1. AgPaS3 (space group Pmc21, #26): r2SCAN L* (CIELAB colour) 67, a* (CIELAB colour) -2, CIELAB yellow-blue coordinate b* 6, chroma (C*_ab) 6
2. Li2SrAg2Sb2 (space group R-3m): r2SCAN L* (CIELAB colour) 73, a* (CIELAB colour) 0.00, CIELAB yellow-blue coordinate b* 0.00, chroma (C*_ab) 1
3. RhPt2Cu (space group R-3m, #166): r2SCAN L* (CIELAB colour) 88, a* (CIELAB colour) 0.00, CIELAB yellow-blue coordinate b* 2, chroma (C*_ab) 2
4. Zr2MnFe (space group Fm-3m, #225): r2SCAN L* (CIELAB colour) 73, a* (CIELAB colour) 0.00, CIELAB yellow-blue coordinate b* -1, chroma (C*_ab) 1
5. ScTiCu4Ga2 (space group P4/mmm, #123): r2SCAN L* (CIELAB colour) 69, a* (CIELAB colour) 7, CIELAB yellow-blue coordinate b* -3, chroma (C*_ab) 7
6. SrRhAl4Si2 (space group P4/mmm, #123): r2SCAN L* (CIELAB colour) 77, a* (CIELAB colour) -2, CIELAB yellow-blue coordinate b* 2, chroma (C*_ab) 2
7. Ca2LaCu6 (space group P6/mmm, #191): r2SCAN L* (CIELAB colour) 80, a* (CIELAB colour) 7, CIELAB yellow-blue coordinate b* 7, chroma (C*_ab) 10
8. Cr2Al (space group P-3m1, #164): r2SCAN L* (CIELAB colour) 78, a* (CIELAB colour) 1, CIELAB yellow-blue coordinate b* 1, chroma (C*_ab) 1
9. WPd6Ga (space group P4/mmm, #123): r2SCAN L* (CIELAB colour) 85, a* (CIELAB colour) -5, CIELAB yellow-blue coordinate b* 1, chroma (C*_ab) 5
10. Pd2Cu5Zn (space group Pbam, #55): r2SCAN L* (CIELAB colour) 84, a* (CIELAB colour) 2, CIELAB yellow-blue coordinate b* 7, chroma (C*_ab) 7
11. Bi3OTe3 (space group P63/m): r²SCAN+rVV10 L* (CIELAB colour) 81, a* (CIELAB colour) 0.00, CIELAB yellow-blue coordinate b* -4, chroma (C*_ab) 4
12. Y6GeP2Se3 (space group C2/m, #12): r2SCAN L* (CIELAB colour) 59, a* (CIELAB colour) 1, CIELAB yellow-blue coordinate b* 0.00, chroma (C*_ab) 1
13. CuTaS2 (space group P63/mmc, #194): r2SCAN L* (CIELAB colour) 70, a* (CIELAB colour) -4, CIELAB yellow-blue coordinate b* 17, chroma (C*_ab) 17
14. Mg2Ru5GaP2 (space group P4/mbm): r2SCAN L* (CIELAB colour) 73, a* (CIELAB colour) -5, CIELAB yellow-blue coordinate b* 6, chroma (C*_ab) 8
15. Sr2PdPtSn4 (space group Amm2): r2SCAN L* (CIELAB colour) 73, a* (CIELAB colour) 1, CIELAB yellow-blue coordinate b* -3, chroma (C*_ab) 3
16. La6GeSe5 (space group C2/m): r²SCAN+rVV10 L* (CIELAB colour) 57, a* (CIELAB colour) -1, CIELAB yellow-blue coordinate b* 7, chroma (C*_ab) 7
17. Y3MgRhIr2In2 (space group Amm2, #38): r2SCAN L* (CIELAB colour) 77, a* (CIELAB colour) 0.00, CIELAB yellow-blue coordinate b* -1, chroma (C*_ab) 1
18. SrAuIn4 (space group Cmcm, #63): r2SCAN L* (CIELAB colour) 86, a* (CIELAB colour) 2, CIELAB yellow-blue coordinate b* 1, chroma (C*_ab) 2
19. ScFe4In (space group F-43m, #216): r2SCAN L* (CIELAB colour) 78, a* (CIELAB colour) 1, CIELAB yellow-blue coordinate b* 6, chroma (C*_ab) 6
20. Y2Rh5Ga2Bi (space group P4/mbm, #127): r2SCAN L* (CIELAB colour) 77, a* (CIELAB colour) -2, CIELAB yellow-blue coordinate b* 7, chroma (C*_ab) 7
21. YMgAl4 (space group P-3m1, #164): r2SCAN L* (CIELAB colour) 85, a* (CIELAB colour) -1, CIELAB yellow-blue coordinate b* -3, chroma (C*_ab) 3
22. Sr2Rh4GeAs3 (space group P-4m2, #115): r2SCAN L* (CIELAB colour) 76, a* (CIELAB colour) 0.00, CIELAB yellow-blue coordinate b* 8, chroma (C*_ab) 8
23. LaMgSn (space group P63/mmc, #194): r2SCAN L* (CIELAB colour) 75, a* (CIELAB colour) 3, CIELAB yellow-blue coordinate b* 3, chroma (C*_ab) 4
24. Zr3InN (space group R-3c): r2SCAN L* (CIELAB colour) 76, a* (CIELAB colour) -6, CIELAB yellow-blue coordinate b* -3, chroma (C*_ab) 6
25. trigonal dititanium carbide (space group R-3m, #166): r2SCAN L* (CIELAB colour) 73, a* (CIELAB colour) 1, CIELAB yellow-blue coordinate b* 6, chroma (C*_ab) 6
26. HfMoAg (space group P4/nmm, #129): r2SCAN L* (CIELAB colour) 80, a* (CIELAB colour) -2, CIELAB yellow-blue coordinate b* -1, chroma (C*_ab) 2
27. SrRu4Sb12 (space group Im-3): r2SCAN L* (CIELAB colour) 77, a* (CIELAB colour) 1, CIELAB yellow-blue coordinate b* -3, chroma (C*_ab) 3
28. tricopper silicide (space group P63/mmc, #194): r2SCAN L* (CIELAB colour) 77, a* (CIELAB colour) -7, CIELAB yellow-blue coordinate b* -4, chroma (C*_ab) 8
29. Ca2Zn3Ge (space group Pmc21, #26): r2SCAN L* (CIELAB colour) 80, a* (CIELAB colour) -2, CIELAB yellow-blue coordinate b* 0.00, chroma (C*_ab) 2
30. Ag2Au3Ge (space group P21/m, #11): r2SCAN L* (CIELAB colour) 86, a* (CIELAB colour) 0.00, CIELAB yellow-blue coordinate b* 1, chroma (C*_ab) 1
31. TiNi3 (space group P63/mmc): r2SCAN L* (CIELAB colour) 84, a* (CIELAB colour) 0.00, CIELAB yellow-blue coordinate b* 0.00, chroma (C*_ab) 0.00
32. HfRhGe (space group P-62m, #189): r2SCAN L* (CIELAB colour) 74, a* (CIELAB colour) 2, CIELAB yellow-blue coordinate b* -1, chroma (C*_ab) 2